DFT results

interstitially incorporated K in amorphous Ru70Ta30, initially placed in the largest voids and relaxed, averaged over sites / RPBE on r2SCAN geometries (remark: not checked against measurements; a learned potential made the glass) / solution energy referenced to bulk K: 5.27 eV
amorphous In-Ga-Zn oxide (In:Ga:Zn = 3:1:1), O atom (bonded to 3 In and 1 Zn; 2.38 Å from the defect) at an O vacancy (charge +2; the missing O was bonded to 2 In and 1 Ga; nearest metals Ga at 1.7 Å, In at 2.1 Å, In at 2.3 Å, In at 3.2 Å and Ga at 3.3 Å) / HSE06 on r2SCAN geometries (remark: such values missed their lab check; a learned potential made the glass) / NQCC C_Q for ¹⁷O: -1.69 MHz
amorphous In-Ga-Zn oxide (In:Ga:Zn = 2:3:1), O atom (bonded to 2 In, 1 Ga and 1 Zn; to 2 In and 1 Zn without the defect; 3.85 Å from the defect) at an O vacancy with one H 4.2 Å away (charge -1; as H on metal; the missing O was bonded to 2 In and 2 Ga; the metals nearest to the vacant site are In at 1.6 Å, Zn at 1.8 Å, Ga at 1.9 Å, Ga at 3.1 Å and Ga at 3.6 Å) / HSE06 on r2SCAN geometries (remark: such values missed their lab check; a learned potential made the glass; it may ionize in a larger cell; metals trap two of the electrons, and in HSE06 such forms are almost never as stable as charge +1) / NQCC C_Q for ¹⁷O: -1.44 MHz
alpha-aluminum(III) oxide, Ta-for-Al substitution, charge 0, spin 1, about C3 symmetry, nucleus: Ta with 6 O at 2.04 to 2.12 Å, part of the defect and with the most spin / DD-PBE0 on HSE06 geometries (remark: transition-metal guests' couplings missed their lab check; the orbital term is left out, and may be large; the isotropic part lacks core polarization) / ¹⁸¹Ta anisotropic hyperfine parameter b (A∥ = a + 2b): -31.5 MHz
TaN (tantalum(III) nitride) [P-62m], Ca-for-Ta substitution, most favorable crystallographically distinct site, rich conditions limited only by the pure elements or spontaneous vacancies, no other intermetallics or compounds included / RPBE on r2SCAN geometries (remark: not checked against measurements; may not be converged with the cell's size) / dissolution energy of Ca from bulk Ca (Ta-rich): 0.56 eV / dissolution energy of Ca from bulk Ca (N-rich): -1.40 eV
one adsorbed tantalum atom at a step with a triangular microfacet (B type) on the (0001) surface of hafnium / RPBE (remark: the same calculation in r2SCAN+rVV10 missed its lab check on barriers; the adatom is metastable, as it's lower once it enters or rearranges the surface; the program warned about an electronic state) / interlayer hopping barrier Ea, upper step edge → lower terrace: 1.505 eV / saddle-point energy for hopping down the step relative to the terrace-diffusion saddle point: 1.473 eV
CuAl2 (copper dialuminide) [I4/mcm], randomly distributed Ta_Al substitutional defects, concentration 4% on the aluminum sublattice, 2.9 per 100 sites overall / r2SCAN on PBEsol geometries / electronic density of states at the Fermi energy, N(EF): 0.32 states/(eV atom)
V2N (divanadium nitride) [P-31m], Ga-for-vanadium substitution, element-rich limits at μi = μi(pure element) or where a vacancy formation energy reaches zero, other compounds neglected / optB86b-vdW on r2SCAN geometries (remark: not checked against measurements) / dissolution energy of Ga from bulk Ga (V-rich): 2.71 eV / dissolution energy of Ga from bulk Ga (N-rich): 1.07 eV
adsorbed Bi5 cluster on the basal plane of monolayer 1T-SnS2, lowest total energy among the structures sampled, no cluster-surface reaction / GGA-PBEsol (remark: the same calculation in r2SCAN+rVV10 missed its lab check) / cluster binding energy per atom with respect to atoms in vacuum (> 0 if bound): 2.53 eV / energy to split into supported clusters of 3 and 2 atoms: 2.05 eV
the reaction Al(CH3)3* → Al(CH3)2* + CH3* on Mo(321) precovered with 7.2 Cl per nm², 1.11 nm² cell / harmonic transition-state theory on r2SCAN+rVV10//rev-vdW-DF2 (remark: the same calculation in rev-vdW-DF2 missed its lab check on clean surfaces' barriers; an adsorbed state may be short-lived; the layer rearranges into a higher form than its reference, and a lower one may exist; may be too fast, as any rise to the separated fragments isn't counted) / log₁₀ of the forward rate constant kf (s⁻¹) at 200 °C: 12.3 / log₁₀ of the forward rate constant kf (s⁻¹) at 300 °C: 12.5 / log₁₀ of the forward rate constant kf (s⁻¹) at 400 °C: 12.7
AlSb:Si (F-43m, N_Si = 5.4×10²⁰ cm⁻³, 3.12% of Sb sites), periodically arranged neutral impurities, cell dimensions from r2SCAN+rVV10 for the undoped crystal, no spin-orbit interaction / r2SCAN meta-GGA (remark: the same calculation in HSE06 missed its lab check) / calculated ΔEg (undoped host, same hole density, jellium background): 0.017 eV / optical effective mass m*_opt of the dopant-free host with as many holes and a uniform neutralizing background: 0.419 mₑ / unscreened free-carrier plasma energy of the dopant-free host under p-type jellium doping to the same carrier concentration: 1.33 eV
diamond cubic elemental silicon [Fd-3m], interstitial Li paired with Au at a substitutional site, charge 0, spin 1, about C3v symmetry, nucleus: Si with 4 Si at 2.33 to 2.36 Å, 3.8 Å from the atom with the most spin, mean of 3 alike / PBEsol on HSE06 geometries (remark: the ground state is unsure; the isotropic part lacks core polarization) / Si-29 contact hyperfine constant: -6.45 MHz / axial spin-dipolar term b of the ²⁹Si A-tensor (A∥ = a_iso + 2b): -1.68 MHz
Sb2Te3 (diantimony tritelluride), recoil event initiated on the tellurium sublattice, tetradymite, 6 × Sb coordination, 140-atom box at 0 K, r2SCAN+rVV10 equilibrium lattice, recoil about 3° off [10-10] and 36° off a bond, impact parameter 1.9 Å to the Sb atom 2.6 Å downstream / r2SCAN molecular dynamics (remark: not checked against measurements; from the kinematics of one head-on collision with a free atom) / lowest H ion impact energy that can deliver the threshold recoil for any residual damage: 334 eV / lowest He ion impact energy that can deliver the threshold recoil for any residual damage: 88.2 eV / lowest B ion impact energy that can deliver the threshold recoil for any residual damage: 36.1 eV / lowest F ion impact energy that can deliver the threshold recoil for any residual damage: 23.0 eV / lowest Ar ion impact energy that can deliver the threshold recoil for any residual damage: 14.3 eV / lowest As ion impact energy that can deliver the threshold recoil for any residual damage: 11.2 eV
bare Ni(111), band of the Ni-O stretch of O bonded to Mo and Ni (2 modes per cell) at the reacting site after the step MoO2Cl2 → MoO2Cl* + Cl*, 0.8 nm² cell / rev-vdW-DF2 (remark: the product may have lower forms) / mean bond distance of the stretching bonds: 1.973 angstrom
non-crystalline In-Ga oxide of metal composition In:Ga = 1:2, Ga atom (bonded to 4 O; to 5 O without the defect; 2.25 Å from the defect) at an O vacancy (charge +2; the missing O was bonded to 2 In and 2 Ga; nearest metals In at 2.0 Å, Ga at 2.3 Å, Ga at 2.4 Å, In at 2.5 Å and In at 3.5 Å) / LAK on r2SCAN geometries (remark: such values missed their lab check; a learned potential made the glass) / C_Q(⁷¹Ga): -23.2 MHz
zinc-blende cadmium(II) telluride [F-43m], interstitial K, under the most favourable growth conditions for the dopant, Δμ_K = -1.55 eV relative to the elemental phase / r2SCAN+rVV10 with HSE06 band edges + a hydrogenic model with r2SCAN's band mass (remark: a lower state may be missing; not checked against measurements) / defect formation energy at the valence band maximum (q = 0): 1.59 eV
clean monoclinic HfO2(001) slab, C atom (bonded to H and 3 F) of intact adsorbed CHF3, surface coverage 0.95 nm⁻² / r2SCAN on r2SCAN+rVV10 geometries (remark: the surface is metastable, as it has a lower form; a bond of the surface opens) / Q_Bader of C (ground state): 1.77 e
non-crystalline Ga2O3, reaction Ga-O + NH3 → Ga-NH2 + H-O of one molecule with one Ga-O bond, molecule still intact beside one typical 2.01 Å bond, original first shell of the target Ga: 6 O, of the leaving O: 3 Ga at 112° and 136° to the bond / r2SCAN+rVV10 (remark: a learned potential made the glass; other bonds change too) / Ga–O distance for the scissile bond (attacked to departing atom): 2.07 angstrom / Ga–N distance (attacked atom to the molecule's N): 1.96 angstrom / N–H distance (N from the molecule, H the transferred atom): 1.02 angstrom / O(leaving)–H(transferred) distance: 2.47 angstrom
reaction AlH(iPr-amd)* → Al(iPr-amd)* + H* on Al/Cu-terminated η2-CuAl(001) (axes b < c < a), iPr-amd: N,N'-diisopropylacetamidinate / r2SCAN+rVV10//rev-vdW-DF2 (remark: this method puts whole depositions too far uphill) / reaction energy with each species adsorbed separately: 0.84 eV
Ru(CH3C(CH2)CH3)Cl(CO)3* → RuCl(CO)3* + CH3C(CH2)CH3* on the Al/Ru-terminated RuAl(110) surface / harmonic transition-state theory on rev-vdW-DF2 (remark: this method missed its lab check on barriers; a ligand is bound by another atom than usual; the barrier may be far too high, as the path may not begin at the reactant's lowest pose) / log₁₀ of the forward rate constant kf (s⁻¹) at 200 °C: 0.6 / log₁₀ of the forward rate constant kf (s⁻¹) at 300 °C: 3.1 / log₁₀ of the forward rate constant kf (s⁻¹) at 400 °C: 4.9
hydroxylated hexagonal La2O3(0001), with 10.0 OH per nm², surface O atom (bonded to H and 2 La; 0.1 Å above the adsorbate-free surface's top heavy atom) beside the adsorbed product of the step O-Zr(NEtMe)3* + H2O → O-Zr(NEtMe)2(OH)* + HNEtMe (earlier: Zr(NEtMe)4 binds at O-H and loses NEtMe as HNEtMe), coverage 0.83 per nm² / r2SCAN+rVV10 (remark: one of several forms of this termination; the surface is metastable, as it has a lower form; the product may have lower forms) / O-H bond distance: 0.96 angstrom / distance from O to its nearest bonded La neighbour: 2.46 angstrom / longest O–La bond length: 2.48 angstrom
wurtzite AlN [P63mc], P on N's site, net spin 0 μB at charge +4 and 1 μB at charge +3 / DD-r2SCAN (remark: it has rearranged away from the named sites; the same atoms are lower as another defect; an unsure charge correction) / total mass-weighted distortion ΔQ (+4/+3): 5.11 amu^½ Å / maximum ionic displacement between the +4 and +3 charge states: 0.73 angstrom
reconstructed a-SiO2 surface with OH, further modified with 0.7 HCl per nm², recoil ejection of HCl from the surface, 0.5007 eV recoil of HCl as a whole along the outward surface normal, no covalent bonds to the surface, Cl 0.22 Å below the highest atom, 1.45 nm² cell, 0 K, single trajectory / r2SCAN molecular dynamics (remark: a learned potential made the glass) / maximum atomic displacement in the slab as the HCl clears the surface: 0.51 angstrom
the reaction AlH2(Cp)* → AlH(Cp)* + H* on Al-terminated NiAl(100) / rev-vdW-DF2 (remark: this method puts whole depositions too far uphill; an adsorbate's ring lies on the surface, and has nearly left its metal) / reaction energy with each species adsorbed separately: -0.07 eV
unmodified RuO2 (110) surface, ordered monolayer of the amine C6H7N (R-NH2 → RNH2*, R = phenyl), 3.4 molecules/nm², 2 per cell / BEEF-vdW on rev-vdW-DF2 geometries (remark: not checked against measurements; r2SCAN+rVV10's magnetism here may be an artefact) / bare-substrate work function: 5.79 eV
isolated Zr adatom on W(100) / transition-state theory on PBEsol with r2SCAN+rVV10's prefactor (remark: the same calculation in r2SCAN+rVV10 missed its lab check on barriers) / site-to-site jump frequency per path along the second-easiest direction at 25 °C: 3.1e-09 s⁻¹ / site-to-site jump frequency per path along the second-easiest direction at 100 °C: 5.2e-05 s⁻¹ / site-to-site jump frequency per path along the second-easiest direction at 250 °C: 3.3 s⁻¹ / site-to-site jump frequency per path along the second-easiest direction at 400 °C: 1600 s⁻¹
bare ZrN(100), ordered monolayer of the amine C8H19N (R-NH2 → RNH2*, R = octyl) / optB88-vdW on rev-vdW-DF2 geometries (remark: this kind of calculation missed its lab check) / grafting density giving the lowest per-molecule energy (of 3.18, 3.82 and 4.77): 3.18 molecules/nm²
Ag at the Σ3 (112)[1-10] symmetric tilt grain boundary in fcc Ir, one solute atom per 0.72 nm² / r2SCAN meta-GGA (remark: this method missed its lab check) / impurity segregation energy from substitutional solution in bulk iridium, energetically most favourable site (negative if bound): -0.45 eV
gas-phase abstraction Ti(N(CH3)2)2Cl2 + CH3 → Ti(N(CH3)2)2Cl + CH3Cl / ωB97X-D3(BJ) / S(products) − S(reactants) at 298 K and 1 bar: 14.2 J/(mol K) / ZPE contribution to the enthalpy of reaction: 15.2 kJ mol⁻¹
cation-codoped polar orthorhombic HfO2 containing Y (6.25% of cation sites) and Ta (6.25% of cation sites), Hf28Y2Ta2O64 SQS (one configuration), (001) film strained biaxially by 0%, collective polarization reversal, o-t-o path / r2SCAN meta-GGA (remark: not checked against measurements) / polarisation switching barrier: 70.5 meV per formula unit / relative energy of the reversed state (initial state = 0, dopants not redistributed): -3.7 meV per formula unit / spontaneous polarization Ps (half the switched charge along c): 51.2 μC/cm2
Al3Sc (scandium trialuminide) [Pm-3m], L1₂ structure, uniaxial deformation normal to (110) with the transverse lattice parameters held fixed / r2SCAN meta-GGA (remark: past the first instability in r2SCAN) / dilatation at 24% applied strain in tension: 24.0 % / dilatation at 27% applied strain in tension: 27.0 % / dilatation at 30% applied strain in tension: 30.0 % / dilatation at 33% applied strain in tension: 33.0 % / dilatation at 36% applied strain in tension: 36.0 % / dilatation at 39% applied strain in tension: 39.0 %
interstitially incorporated Y in amorphous Ta2O5, charge state +3, EF at midgap, averaged over the lowest-energy site of each cell / PBEsol on r2SCAN geometries (remark: not checked against measurements; a learned potential made the glass) / solution energy referenced to bulk Y: -6.95 eV / solution energy referenced to the isolated Y atom: -11.56 eV